First-principles data

formula  space group  system  functional  remark  result
Ca-doped polar orthorhombic Hf₀.₅Zr₀.₅O₂ (Pca2₁) with Ca on 3.12% of cation sites and charge-compensating vacancies on 1.56% of O sites  -  uniform switching through the tetragonal structure, (001) film, ε_biax = -2%, one quasirandom Zr₁₆Hf₁₅CaO₆₃ cell  DFT-LDA  not checked against measurements  ferroelectric switching barrier 42.1 meV per formula unit; energy of the polarization-reversed state with respect to the starting state, for a fixed dopant arrangement 20.0 meV per formula unit; ferroelectric polarization P_s along c, half of the total reversal 2P_s 55.6 μC/cm2
monoclinic ZrO₂  P2₁/c  interstitial Zr, charge -1, spin 1/2, about C1 symmetry, nucleus: Zr with 7 O at 2.04 to 2.34 Å, 4.19 Å from the atom with the most spin  PBEsol on HSE06 geometries  -  Voronoi spin population of the atom -0.020 electrons
bilayer of WSSe (S-W-Se from the bottom) in AbA CbC stacking  -  site letters run upward through the stack, cations lowercase and anions uppercase  HSE06 on r2SCAN+rVV10 geometries  not checked against measurements  VB edge position at Γ relative to E_vac on the upper side -4.711 eV; fraction of the VBM probability density in layer 1 from the bottom 84 %; fraction of the VBM probability density in layer 2 from the bottom 16 %; E_C(K) − E_vac,top -3.263 eV; layer 1 contribution to the CBM (layers counted from the bottom) 0.00 %; layer 2 contribution to the CBM (layers counted from the bottom) 100 %
wurtzite GaN with Ca on 8.33% of the cation sites and Ti on 8.33% of the cation sites  -  (0001) film at -2% biaxial strain, one quasi-random Ga40Ca4Ti4N48 cell  DFT-LDA  not checked against measurements  c-axis longitudinal acoustic velocity with piezoelectric stiffening 7.76 km/s
titanium solute at the Σ9 (114)[1-10] coincidence-site-lattice symmetric tilt boundary in bcc molybdenum  -  0.84 nm² per solute atom  RPBE  the same calculation in r2SCAN missed its lab check  E_seg at the most favorable segregation site, relative to a substitutional site in bulk Mo (negative if bound) -0.26 eV
bare TiN(100)  -  reaction MeSH → SMe* + H* (by S-H scission, on the surface's metal atoms; MeSH = methanethiol), 1.16 nm² cell, gas at 10 Pa  transition-state theory on optB88-vdW//r2SCAN+rVV10  r2SCAN+rVV10 missed its lab check on sticking probabilities; a structure isn't fully relaxed  Arrhenius activation energy E_a with the adsorbed state as initial state, T = 250 °C 0.49 eV; log k (base 10, k in s⁻¹) for the surface reaction from the adsorbed state at 250 °C 7.8; log10 of the backward rate constant (s⁻¹) at 250 °C 5.0; base-10 logarithm of the reactive sticking coefficient, 250 °C -1.8
titanium substituting for molybdenum next to one hydrogen adatom in free-standing monolayer 2H-MoTe₂  -  -  dielectric-dependent range-separated hybrid r2SCAN  -  lowest-energy charge state for a mid-gap Fermi level -1 e; maximum stable charge state 1 e; most negative stable charge state -1 e
AlN  P63mc  ordered alloy with B on 1 of 2 Al sites, wurtzite structure, neutral AlBN2 cell of symmetry P3m1, B fills whole (0001) planes, in tension along [0001], other stresses relaxed  r²SCAN  -  transverse strain along [2-1-10] at 1% tensile strain -0.2 %; transverse strain along [2-1-10] at 2.5% tensile strain -0.4 %; transverse strain along [2-1-10] at 5% tensile strain -0.7 %; transverse strain along [2-1-10] at 7.5% tensile strain -1.0 %; transverse strain along [2-1-10] at 10% tensile strain -1.2 %; transverse strain along [2-1-10] at 12.5% tensile strain -1.3 %
a-InGaZnO (In:Ga:Zn = 10:1:1)  -  In atom (with a share of the trapped electrons; neighbours O at 2.14, 2.16, 2.21 and 2.36 Å; nearest metal In at 2.69 Å; 2.25 Å from the defect) at an O vacancy holding one H (charge -1; as H on metal; the missing O was bonded to 3 In; nearest metals In at 2.1 Å, In at 2.2 Å, In at 2.3 Å, In at 2.6 Å and In at 3.6 Å)  HSE06 on r2SCAN geometries  such values missed their lab check, which had only other elements; a learned potential made the glass; it may ionize in a larger cell; metals trap two of the electrons, and in HSE06 such forms are almost never as stable as charge +1; the sign means little, as η is near 1  nuclear quadrupole interaction constant C_Q(¹¹⁵In) -271 MHz; electric field gradient asymmetry parameter 0.91
interstitial O₂ in an amorphous In–Ga–Zn oxide with atomic ratio In:Ga:Zn = 2:1:3  -  at a site beside a void where it rests at charge 0 as a triplet O2 molecule, with O bonded to Zn at 2.39 Å, and O bonded to Zn at 2.20 Å, Zn at 2.35 Å  r²SCAN  a learned potential made the glass; not checked against measurements, and a related check on crystals missed; one site in one model  (0/2-) level's depth below the conduction band minimum 0.39 eV; (0/-) level's depth below the conduction band minimum 0.30 eV; (-/2-) level's depth below the conduction band minimum 0.49 eV
gaseous Ir(thd)(cod)  -  cod: 1,5-cyclooctadiene, thd: 2,2,6,6-tetramethyl-3,5-heptanedionato  PBE0-D3(BJ)  -  Ir-O internuclear separation (center-ligand) 2.031 angstrom; closest Ir-C separation between the central atom and its ligands 2.080 angstrom; longest Ir–C distance from central atom to ligand 2.093 angstrom; intrinsic atomic orbital (IAO) charge of the central Ir atom 0.74 e; net atomic charge of the central iridium atom by Bader partitioning 0.79 e
L21 Ni₂ScAl  -  -  RPBE  not checked against measurements  total Fermi surface area, summed over both spins 33.5 Å⁻²; v_F (Fermi-surface average) 5.06 ×10⁵ m/s; density of states at the Fermi level 0.598 states/(eV atom)
amorphous Al₂O₃ with 7.2×10¹⁴ OH/cm²  -  MoCl5 adsorbed on a full inhibitor layer of 1,2,4-triazole (bound by triazole + OH* → C2H2N3* + H2O; 2.7 per nm²), less one molecule per cell,, supercell area 1.11 nm², p_gas = 10 Pa  transition-state theory on HSE06-D3(BJ)//r2SCAN+rVV10  not checked against measurements; one patch of a glass that a learned potential made; the slab has a lower form; with estimated vibrations  log10 θ_mol,eq (fractional, non-reactive) at 400 °C -0.3
slab model of the monoclinic Hf₀.₅Zr₀.₅O₂ (-101) surface (P21/c, free-standing, 8 cation layers)  -  Hf/Zr alternating plane by plane, coverage of 1 added O (as peroxide) per 35 Å² on each face  one-shot HSE06 on r2SCAN+rVV10 orbitals and geometries  not checked against measurements; the k-mesh can miss a band edge  χ (from bulk CBM, face with higher E_vac) 3.56 eV; electron affinity measured from the bulk E_C to the lower of the two surface vacuum levels 2.40 eV
W₂C  P-31m  Mo diffusion by exchange with a vacancy, substituting for W, as a complex with a vacant W site  r²SCAN  this method missed its lab check  activation energy for diffusion with a frozen-in vacancy concentration 2.72 eV
gas-phase abstraction reaction of In(CH₃)₃ with CH₃ to give In(CH₂)(CH₃)₂ and CH₄  -  -  transition-state theory with Eckart tunneling on ωB97M-V//ωB97X-D3(BJ)  -  log10 P_rxn (per collision, T = 100 °C, high-pressure limit) -10.1; log10 P_rxn (per collision, T = 200 °C, high-pressure limit) -9.0; log10 P_rxn (per collision, T = 300 °C, high-pressure limit) -8.2; log10 P_rxn (per collision, T = 400 °C, high-pressure limit) -7.5
a-InGaZnO (In:Ga:Zn = 3:1:2)  -  Zn atom (bonded to 4 O at 1.92 to 2.05 Å), pristine, quenched model 3  r2SCAN with semicore states  such values missed their lab check; a learned potential made the glass  ⁶⁷Zn NMR quadrupolar coupling parameter C_Q 11.3 MHz
reaction Co(EtCp)* + O* → Co(cyclo[C(CHCH3)CHCHCHCH])* + OH* on Co(0001)  -  -  rev-vdW-DF2  this method missed its lab check  activation barrier with respect to the separately adsorbed reactants 1.06 eV
C-type Y₂O₃  -  missing Y atom, charge -2, spin 1/2, on the Y site with 6 O at a mean 2.28 Å, about C1 symmetry, nucleus: O with 4 Y at 2.26 to 2.33 Å, 2.79 Å from the atom with the most spin  DD-PBE0 on HSE06 geometries  this charge is never the stable one  isotropic part of the ¹⁷O hyperfine tensor -6.20 MHz; anisotropic ¹⁷O hyperfine coupling constant b (A∥ = a + 2b) -6.79 MHz; oxygen-17 quadrupole coupling constant (QCC) -1.23 MHz; Voronoi spin population of the atom 0.037 electrons
low quartz (SiO₂)  -  missing O atom, most stable geometry for each charge state  DD-r2SCAN  not checked against measurements  trace of the relaxation volume tensor for q = +2, E_F at the VBM -3.7 Å^3; charge-state +2 relaxation volume, Fermi level pinned to the conduction band edge 37.6 Å^3; biaxial strain coefficient of the formation energy ((001) plane, tensile strain positive) in charge state +2, Fermi energy at the valence-band maximum 23 meV/%; dE_f/dε for uniaxial stress ∥ [100] (ε > 0 in tension, q = +2, E_F = E_VBM, min. over orientations) -21 meV/%; upper limit over orientations of the formation energy vs. tensile strain slope, uniaxial stress along [100], charge +2, Fermi energy at the valence band edge 37 meV/%
adsorbate-free Ru(0001)  -  C atom (in C6H5CoO; bonded to H, 2 C and Co; one of 5 alike) of reacted CoCp(CO)2 (split into C6H5CoO (on Ru) and CO (on Ru)), 0.99 nm⁻² coverage  r2SCAN ΔSCF on r2SCAN+rVV10 geometries  not checked against measurements; other products may be lower  core-level C 1s binding-energy shift (relative to C bonded to H, 2 C and Co in gaseous CoCp(CO)2, after adding the adsorbate-free surface's work function) -1.75 eV; initial-state part of the C 1s shift (relative to C bonded to H, 2 C and Co in gaseous CoCp(CO)2, after adding the adsorbate-free surface's work function) 0.52 eV; final-state (screening) part of the C 1s shift (relative to C bonded to H, 2 C and Co in gaseous CoCp(CO)2, after adding the adsorbate-free surface's work function) -2.27 eV
amorphous In-Ga-Zn oxide (In:Ga:Zn = 3:2:1)  -  In atom (bonded to 6 O; 2.32 Å from the defect) at an O vacancy (charge 0; the missing O was bonded to 2 In and 2 Ga; nearest metals In at 1.9 Å, Ga at 2.2 Å, In at 2.3 Å, Ga at 2.4 Å and In at 2.9 Å)  r²SCAN  such values missed their lab check, which had only other elements; a learned potential made the glass  nuclear quadrupole interaction constant C_Q(¹¹⁵In) 162 MHz; electric field gradient asymmetry parameter 0.40
a-InGaZnO (In:Ga:Zn = 1:1:4)  -  hydroxyl's H at interstitial H (charge -1; with two electrons trapped on metals)  HSE06 on r2SCAN geometries  such values missed their lab check, which had only other elements; a learned potential made the glass; most sites may ionize in a larger cell; some sites aren't minima in HSE06; some sites include a lasting rearrangement of the glass; most sites are probably less stable than at charge +1  ²H quadrupole coupling e²qQ/h (C_Q), average magnitude over 16 sites 0.244 MHz; ²H nuclear quadrupole coupling constant C_Q (absolute value, minimum over 16 sites) 0.156 MHz; upper end of the range of ²H C_Q magnitudes at 16 sites 0.297 MHz; spread (1 s.d.) in the absolute value of the nuclear quadrupole coupling constant C_Q of ²H among 16 sites 0.046 MHz
CH₃CHCHCH₂(ads) → CH₂CHCHCH₂(ads) + H(ads) on the Rh(111) surface  -  -  rev-vdW-DF2  this method missed its lab check  energy barrier for the surface reaction from the adsorbed initial state 0.53 eV
neutral Ge atom interacting with a neutral Ir atom in vacuum  -  lowest electronic state found, head-on collision, vs. center-of-mass energy  scalar-relativistic LDA  not checked against measurements  apsis of the collision at 300 eV 0.898 angstrom; apsis of the collision at 1000 eV 0.669 angstrom; apsis of the collision at 3000 eV 0.4958 angstrom
RhSi  P2₁3  Rh antisite on the Si site  RPBE + dilute-defect thermodynamics  not checked against measurements  effective formation energy at 300 °C in the stoichiometric crystal 1.90 eV; effective defect formation energy E_f,eff from the local Arrhenius slope of concentration at 300 °C, off-stoichiometric with 0.2 at.% excess Rh -0.11 eV; effective defect formation energy E_f,eff from the local Arrhenius slope of concentration at 300 °C, off-stoichiometric with 0.2 at.% excess Si 3.94 eV
P at the Σ3 symmetric tilt boundary with (112) boundary plane and [1-10] tilt axis in fcc Cu  -  preferred segregation site, areal solute density 1/0.63 nm⁻²  r²SCAN  -  nearest Cu neighbor distance of the P solute 2.38 angstrom; QTAIM charge of the P solute -0.59 e; Voronoi volume of the P solute 10.7 Å^3
amorphous In-Ga oxide (In:Ga = 1:5)  -  O atom (neighbours Ga at 1.85 Å (which has 5 O), In at 2.04 Å (6 O), In at 2.24 Å (6 O)), defect-free, quenched sample 2  r2SCAN ΔSCF  not checked against measurements; a learned potential made the glass  O 1s binding energy relative to the average for oxygen in the defect-free film -0.88 eV
diamond cubic Si  Fd-3m  Pt-Al pair (Pt_Si–Al_Si), charge 0, spin 1/2, about C1 symmetry, nucleus: Al with 3 Si at 2.43 to 2.45 Å and 1 Pt at 2.44 Å, part of the defect, 3.86 Å from the atom with the most spin  PBEsol on HSE06 geometries  -  ²⁷Al C_Q 7.68 MHz; Voronoi spin population of the atom 0.023 electrons
the reaction SiH2F2* → SiH2F* + F* on Ir(211)  -  -  rev-vdW-DF2  it probably has a faster way to split  length of the breaking Si-F bond in the transition state 1.72 angstrom; absolute value of the transition-state imaginary frequency, frozen slab 171 cm⁻¹; Q_ads^TS (Bader, net) -0.14 e; ZPE correction to the forward barrier -0.02 eV
gas-phase dissociative electron attachment e⁻ + Fe(CO)3(CNMe) → Fe(CO)3 + CNMe⁻ (as loosely held pieces)  -  CNMe: methyl isocyanide  B2GP-PLYP-D3(BJ)//ωB97X-D3(BJ)  not checked against measurements; a ground state's spin is unsure; spin-contaminated  0 K thermochemical threshold energy 1.63 eV
beta-Si₃N₄  P6₃/m  C interstitial, most stable geometry for each charge state  r²SCAN  not checked against measurements  defect relaxation volume for q = 0 5.1 Å^3